First-principles data

monoclinic ordered MgCd0.5Zn0.5SO [Pm, no. 6] was studied in WC (remark: doubtful: it includes the strain energy of another functional's geometry), where its formation energy equals -1.45 eV per atom.

Within DFT-r2SCAN, Pb3Sn2Se2S3 [C2/m] is found to have a formation energy of -0.56 eV per atom.

Within MACE-MPA-0 (machine-learned potential), Mg2CdZn3O6 [C2] is found to have a formation energy of -1.88 eV per atom.

monoclinic lutetium orthotantalate [C2/m, no. 12] was studied in DFT-PBE, where its formation energy equals -3.20 eV per atom.

hexagonal ordered Zr0.5Ti0.5Ge [P-6m2, no. 187] was studied in DFT (LDA) (remark: doubtful: it includes the strain energy of another functional's geometry), where its formation energy equals -0.66 eV per atom.

Within r²SCAN+D3(BJ), rhombohedral Au3Rb2KSb2 [R-3m, no. 166] is found to have a formation energy of -0.51 eV per atom.

A two-dimensional crystal of ordered HfSTe0.25Se0.75 was studied in SevenNet-l3i5 (machine-learned potential), where its formation energy equals -1.41 eV per atom.

Within PET-OMat-S (machine-learned potential), orthorhombic Pd2Zn3Ca [Cmmm, no. 65] is found to have a formation energy of -0.56 eV per atom.

A sheet of Ga3TeSe2 was studied in DFT (LDA) (remark: doubtful: it includes the strain energy of another functional's geometry), where its formation energy equals -0.41 eV per atom.

tetragonal Cu2Ni2Co [I4/mmm, no. 139] was studied in DFT-PBEsol, where its formation energy equals 0.00 eV per atom.

chalcopyrite CaGeN2 was studied in PBEsol+D3(BJ) (remark: doubtful: it includes the strain energy of another functional's geometry), where its formation energy equals -0.86 eV per atom.

orthorhombic BiSbSe3 [Pnma, no. 62] was studied in PW91 (remark: doubtful: it includes the strain energy of another functional's geometry), where its formation energy equals -0.31 eV per atom.

Experimentally, NiTe (P63/mmc) has a formation enthalpy of -37.6 kJ/mol (NiAs type, 298 K). Within DFT-r2SCAN, NiAs-type nickel monotelluride [P6_3/mmc, no. 194] is found to have a formation energy of -0.15 eV per atom.

Within PBE+D3(BJ), rhombohedral ordered InTe0.5Se0.5 [R3m, no. 160] is found to have a formation energy of -0.36 eV per atom.

orthorhombic magnesium silicon nitride was studied in DFT-PBE, where its formation energy equals -1.12 eV per atom.

WMoC2 [Imm2] was studied in DFT-PBE, where its formation energy equals -0.21 eV per atom.

cubic HgCaCs2F6 [Fm-3m, no. 225] was studied in PW91, where its formation energy equals -2.99 eV per atom.

orthorhombic ordered NiGe0.5Si0.5 [Pmc2_1, no. 26] was studied in DFT-PBE, where its formation energy equals -0.39 eV per atom.

Within DFT (LDA), monoclinic ordered Mg0.4Zn0.6O [Cm, no. 8] is found to have a formation energy of -2.07 eV per atom.

monoclinic Te5Se [C2, no. 5] was studied in DFT (LDA), where its formation energy equals 0.00 eV per atom.

Within SevenNet-l3i5 (machine-learned potential), monoclinic ordered MgSn0.5Ge0.5O2 [Pm, no. 6] is found to have a formation energy of -1.76 eV per atom.

Within DFT-PBE, orthorhombic NbTaTiC3 [Imm2, no. 44] is found to have a formation energy of -0.77 eV per atom.

Cd2AsBr [P3m1] was studied in MACE-MPA-0 (machine-learned potential), where its formation energy equals -0.39 eV per atom.

Within DFT (LDA), a two-dimensional crystal of monoclinic SnTiSe4 [P2_1/m, no. 11] (1 layer) (remark: doubtful: it includes the strain energy of another functional's geometry) is found to have a formation energy of -0.63 eV per atom.